HSE06 hybrid DFT gives InAlBAs3 (P3m1, no. 156) a softest optical mode frequency at q = 0 (negative if unstable) of 49.96 cm⁻¹. HSE06 hybrid DFT predicts that VZn5 (P2/m, no. 10) (at the lattice parameters of ZrZn5) has a softest optical mode frequency at q = 0 (negative if unstable) of 92.77 cm⁻¹. PET-OMat-S (machine-learned potential) gives TaAuCuZn (F-43m, no. 216) a softest optical mode frequency at q = 0 (negative if unstable) of 118.8 cm⁻¹. r²SCAN+D3(BJ)-ATM gives Rb2Li2ZnCdSe4 (C222) (on the lattice of Rb2Li2MgZnSe4) a softest optical mode frequency at q = 0 (negative if unstable) of 59.97 cm⁻¹, a direction-averaged optical dielectric constant of 4.683 and a direction-averaged n(0) of 2.164. r2SCAN meta-GGA gives Gd3GaO (Pm-3m) (-3.6% uniaxial strain along [001]) (remark: not the ground state) a softest optical mode frequency at q = 0 (negative if unstable) of 84.18 cm⁻¹. r²SCAN+D3(BJ) gives Ge2STe3 (Cm, no. 8) (ε_biax = +1.6% in the (001) plane, all other strains zero) (remark: doubtful: a control may not isolate what it is meant to, or may not be quite as described) a softest optical mode frequency at q = 0 (negative if unstable) of 45.90 cm⁻¹. HSEsol gives LaCu2Ni3 (P6/mmm) a softest optical mode frequency at q = 0 (negative if unstable) of 41.19 cm⁻¹. r2SCAN meta-GGA gives Hf2TiInC (P4/mmm) a softest optical mode frequency at q = 0 (negative if unstable) of 125.3 cm⁻¹.